DFT results

Crystal & Symmetry & Functional & c44 [GPa] & Poisson's ratio (Voigt–Reuss–Hill average) & Isotropic aggregate VP [km/s] & Polycrystalline transverse sound velocity [km/s] & Debye temperature from elastic constants [K] \\
\hline
NaMgSb & #216 & GGA-PBEsol & 20.77 & 0.244 & 4.271 & 2.485 & 271.6 \\